{"formula": "amorphous gallium zinc oxide (1:1 Ga:Zn) with one O replaced by N", "case": "charge +1, as N bonded to an O, with O bonded to Zn at 1.94 Å, Ga at 1.98 Å, and N bonded to Ga at 1.94 Å, Ga at 1.96 Å, Ga at 2.01 Å", "xc": "r²SCAN", "remark": "a learned potential made the glass", "O-N bond length [Å]": 1.570, "highest harmonic wavenumber of the defect's atoms, with the host held [cm-1]": 764, "Bader charge of that O [e]": -0.88, "Bader charge of that N [e]": -0.97}
{"formula": "amorphous indium gallium oxide (1:2 In:Ga) with one O replaced by N", "case": "charge +1, as N bonded to an O, with O bonded to Ga at 1.95 Å, In at 2.09 Å, and N bonded to Ga at 1.88 Å, Ga at 1.88 Å, In at 2.48 Å", "xc": "r²SCAN", "remark": "a learned potential made the glass", "O-N bond length [Å]": 1.514, "highest harmonic wavenumber of the defect's atoms, with the host held [cm-1]": 845, "Bader charge of that O [e]": -0.89, "Bader charge of that N [e]": -0.97}
{"formula": "amorphous indium zinc oxide (1:1 In:Zn) with one O replaced by N", "case": "charge +1, as N bonded to an O, with O bonded to In at 2.17 Å, In at 2.23 Å, In at 2.25 Å, and N bonded to Zn at 1.91 Å, Zn at 1.99 Å, Zn at 2.05 Å", "xc": "r²SCAN", "remark": "a learned potential made the glass", "O-N bond length [Å]": 1.571, "highest harmonic wavenumber of the defect's atoms, with the host held [cm-1]": 680, "Bader charge of that O [e]": -0.93, "Bader charge of that N [e]": -0.89}
{"formula": "O-site N dopant in a-InGaZnO4", "case": "charge +1, as N bonded to an O, with O bonded to Zn at 2.07 Å, In at 2.17 Å, Zn at 2.46 Å, and N bonded to Zn at 1.89 Å, Zn at 1.93 Å, Zn at 1.96 Å", "xc": "r²SCAN", "remark": "a learned potential made the glass", "O-N bond length [Å]": 1.530, "highest harmonic wavenumber of the defect's atoms, with the host held [cm-1]": 765, "Bader charge of that O [e]": -0.89, "Bader charge of that N [e]": -0.87}
{"formula": "N on O's site in amorphous In-Ga-Zn oxide (In:Ga:Zn = 1:3:2)", "case": "charge +1, as N bonded to an O, with O bonded to Zn at 2.04 Å, In at 2.34 Å, and N bonded to Ga at 1.86 Å, Ga at 1.95 Å, Zn at 2.03 Å", "xc": "r²SCAN", "remark": "a learned potential made the glass", "O-N bond length [Å]": 1.493, "highest harmonic wavenumber of the defect's atoms, with the host held [cm-1]": 822, "Bader charge of that O [e]": -0.83, "Bader charge of that N [e]": -0.93}
{"formula": "single N-for-O substitution in an amorphous oxide with cation composition In:Ga:Zn = 1:1:2", "case": "charge +1, as N bonded to an O, with O bonded to Zn at 2.11 Å, In at 2.13 Å, Zn at 2.50 Å, and N bonded to Zn at 1.92 Å, Zn at 1.99 Å, In at 2.19 Å", "xc": "r²SCAN", "remark": "a learned potential made the glass", "O-N bond length [Å]": 1.510, "highest harmonic wavenumber of the defect's atoms, with the host held [cm-1]": 785, "Bader charge of that O [e]": -0.88, "Bader charge of that N [e]": -0.86}
{"formula": "N on O's site in amorphous In-Ga-Zn oxide (In:Ga:Zn = 10:1:1)", "case": "charge +1, as N bonded to an O, with O bonded to In at 2.08 Å, In at 2.59 Å, and N bonded to In at 2.09 Å, In at 2.11 Å, In at 2.28 Å", "xc": "r²SCAN", "remark": "a learned potential made the glass", "O-N bond length [Å]": 1.459, "highest harmonic wavenumber of the defect's atoms, with the host held [cm-1]": 849, "Bader charge of that O [e]": -0.85, "Bader charge of that N [e]": -0.80}
{"formula": "N on O's site in amorphous In-Ga-Zn oxide (In:Ga:Zn = 2:2:1)", "case": "charge +1, as N bonded to an O, with O bonded to Ga at 1.81 Å, Zn at 2.21 Å, In at 2.60 Å, and N bonded to Zn at 2.01 Å, In at 2.18 Å, In at 2.30 Å", "xc": "r²SCAN", "remark": "a learned potential made the glass", "O-N bond length [Å]": 1.565, "highest harmonic wavenumber of the defect's atoms, with the host held [cm-1]": 758, "Bader charge of that O [e]": -0.95, "Bader charge of that N [e]": -0.86}
{"formula": "amorphous indium gallium oxide (1:1 In:Ga) with one O replaced by N", "case": "charge +1, as N bonded to an O, with O bonded to Ga at 1.84 Å, and N bonded to Ga at 2.00 Å, In at 2.17 Å, In at 2.33 Å", "xc": "r²SCAN", "remark": "a learned potential made the glass", "O-N bond length [Å]": 1.527, "highest harmonic wavenumber of the defect's atoms, with the host held [cm-1]": 771, "Bader charge of that O [e]": -0.87, "Bader charge of that N [e]": -0.93}
{"formula": "amorphous gallium zinc oxide (2:1 Ga:Zn) with one O replaced by N", "case": "charge +1, as N bonded to an O, with O bonded to Zn at 2.10 Å, Zn at 2.14 Å, and N bonded to Ga at 1.93 Å, Ga at 1.93 Å, Ga at 1.94 Å", "xc": "r²SCAN", "remark": "a learned potential made the glass", "O-N bond length [Å]": 1.490, "highest harmonic wavenumber of the defect's atoms, with the host held [cm-1]": 833, "Bader charge of that O [e]": -0.82, "Bader charge of that N [e]": -0.98}
{"formula": "single N-for-O substitution in an amorphous oxide with cation composition In:Ga:Zn = 2:1:2", "case": "charge +1, as N bonded to an O, with O bonded to Ga at 2.00 Å, In at 2.16 Å, and N bonded to Ga at 1.88 Å, Ga at 1.91 Å", "xc": "r²SCAN", "remark": "a learned potential made the glass", "O-N bond length [Å]": 1.506, "highest harmonic wavenumber of the defect's atoms, with the host held [cm-1]": 832, "Bader charge of that O [e]": -0.90, "Bader charge of that N [e]": -0.91}
{"formula": "single N-for-O substitution in an amorphous oxide with cation composition In:Ga:Zn = 1:2:1", "case": "charge +1, as N bonded to an O, with O bonded to Ga at 1.88 Å, Zn at 2.28 Å, and N bonded to Zn at 1.93 Å, Ga at 1.93 Å, Ga at 1.95 Å", "xc": "r²SCAN", "remark": "a learned potential made the glass", "O-N bond length [Å]": 1.505, "highest harmonic wavenumber of the defect's atoms, with the host held [cm-1]": 828, "Bader charge of that O [e]": -0.90, "Bader charge of that N [e]": -0.92}
{"formula": "O-site N dopant in a-Ga2O3", "case": "charge +1, as N bonded to an O, with O bonded to Ga at 1.85 Å, and N bonded to Ga at 1.93 Å, Ga at 1.98 Å, Ga at 2.05 Å", "xc": "r²SCAN", "remark": "a learned potential made the glass", "O-N bond length [Å]": 1.511, "highest harmonic wavenumber of the defect's atoms, with the host held [cm-1]": 806, "Bader charge of that O [e]": -0.81, "Bader charge of that N [e]": -0.98}
{"formula": "N on O's site in amorphous Ga-Zn oxide (Ga:Zn = 1:2)", "case": "charge +1, as N bonded to an O, with O bonded to Zn at 1.96 Å, Ga at 2.02 Å, and N bonded to Ga at 1.94 Å, Zn at 1.99 Å, Zn at 2.01 Å", "xc": "r²SCAN", "remark": "a learned potential made the glass; the holes would rather be in the valence band", "O-N bond length [Å]": 1.529, "highest harmonic wavenumber of the defect's atoms, with the host held [cm-1]": 760, "Bader charge of that O [e]": -0.91, "Bader charge of that N [e]": -0.87}
{"formula": "N on O's site in amorphous In-Ga-Zn oxide (In:Ga:Zn = 5:1:3)", "case": "charge +1, as N bonded to an O, with O bonded to In at 2.20 Å, In at 2.21 Å, and N bonded to Zn at 2.01 Å, In at 2.15 Å, In at 2.22 Å", "xc": "r²SCAN", "remark": "a learned potential made the glass", "O-N bond length [Å]": 1.507, "highest harmonic wavenumber of the defect's atoms, with the host held [cm-1]": 771, "Bader charge of that O [e]": -0.90, "Bader charge of that N [e]": -0.84}
{"formula": "single N-for-O substitution in an amorphous oxide with cation composition In:Ga:Zn = 2:1:1", "case": "charge +1, as N bonded to an O, with O bonded to In at 2.17 Å, In at 2.23 Å, and N bonded to Zn at 1.87 Å, Zn at 1.88 Å, In at 2.14 Å", "xc": "r²SCAN", "remark": "a learned potential made the glass", "O-N bond length [Å]": 1.489, "highest harmonic wavenumber of the defect's atoms, with the host held [cm-1]": 831, "Bader charge of that O [e]": -0.86, "Bader charge of that N [e]": -0.85}